{"formula": "Cl-covered Cu(100) (θ = 0.5 ML, fourfold hollow, c(2×2))", "case": "MoO2Cl2 adsorbed, 1.01 nm² cell", "xc": "transition-state theory on r²SCAN+rVV10", "remark": "not checked against measurements", "log10 of the rate constant of molecular desorption in s⁻¹ (150 °C)": 12.5}